First-principles data

HfTi2TaSi4 (Pmmm) | r²SCAN | heat of formation: -0.42 eV atom⁻¹
Sr2HfPbO6 (P4/mmm) | LDA (remark: doubtful: it includes the strain energy of another functional's geometry) | heat of formation: -2.80 eV atom⁻¹